DFT results

Within HSE06 on r2SCAN geometries, a Ga atom (with a share of the trapped electrons; neighbours O at 1.84, 1.84 and 1.95 Å; nearest metal In at 2.68 Å; 1.63 Å from the defect) at an O vacancy (charge 0; the missing O was bonded to 1 In and 2 Ga; nearest metals In at 1.6 Å, Ga at 1.6 Å, Ga at 2.5 Å, Ga at 3.3 Å and Ga at 3.6 Å) in amorphous InGaZnO4 of low density (4.75 g/cm³) (remark: such values missed their lab check; a learned potential made the glass; includes a lasting rearrangement of the glass) is found to have a C_Q(⁷¹Ga) of 16.3 MHz and an EFG asymmetry parameter η of 0.21. A Ga atom (bonded to 4 O; 2.59 Å from the defect) at interstitial H (charge +1; as a hydroxyl; nearest metals In at 2.6 Å, Ga at 2.6 Å, In at 2.8 Å, In at 3.1 Å and In at 3.1 Å) in a-InGaZnO (In:Ga:Zn = 3:2:1) was studied in DFT (r2SCAN) (remark: such values missed their lab check; a learned potential made the glass; includes a lasting rearrangement of the glass), where its C_Q(⁷¹Ga) equals 18.5 MHz and its EFG asymmetry parameter η equals 0.35. A Ga atom (neighbours O at 1.81, 1.81, 1.85 and 1.94 Å; nearest metal Ga at 2.99 Å; 1.97 Å from the defect) at an O vacancy (charge +2; the missing O was bonded to 2 In and 1 Ga; nearest metals Ga at 2.0 Å, Ga at 2.4 Å, In at 2.4 Å, In at 3.0 Å and Ga at 3.0 Å) in a-InGaZnO (In:Ga:Zn = 1:3:2) was studied in DFT (r2SCAN) (remark: such values missed their lab check; a learned potential made the glass; includes a lasting rearrangement of the glass), where its C_Q(⁷¹Ga) equals 18.6 MHz and its EFG asymmetry parameter η equals 0.34. Within DFT (r2SCAN), a Ga atom (bonded to 5 O; 3.88 Å from the defect) at an O vacancy (charge +2; the missing O was bonded to 3 Ga; nearest metals Ga at 2.5 Å, Ga at 2.6 Å, Ga at 2.8 Å, Zn at 3.5 Å and Ga at 3.6 Å) in a-InGaZnO (In:Ga:Zn = 1:2:1) (remark: such values missed their lab check; a learned potential made the glass; includes a lasting rearrangement of the glass) is found to have a C_Q(⁷¹Ga) of -11.2 MHz and an EFG asymmetry parameter η of 0.71. Within DFT (r2SCAN), a Ga atom (bonded to 4 O; 3.64 Å from the defect) at an O vacancy holding one H (charge +1; as H on metal; the missing O was bonded to 4 Ga; nearest metals Ga at 1.8 Å, Ga at 2.1 Å, Ga at 2.2 Å, Ga at 2.3 Å and Ga at 3.4 Å) in amorphous Ga2O3 (remark: such values missed their lab check; a learned potential made the glass) is found to have a C_Q(⁷¹Ga) of -17.3 MHz and an EFG asymmetry parameter η of 0.26. A Ga atom (bonded to 5 O at 1.85 to 2.13 Å) in amorphous gallium zinc oxide with an atomic Ga:Zn ratio of 5:1 (sample 1, generated by quenching, no defect introduced) was studied in LAK on r2SCAN geometries (remark: such values missed their lab check; a learned potential made the glass), where its C_Q(⁷¹Ga) equals 12.9 MHz.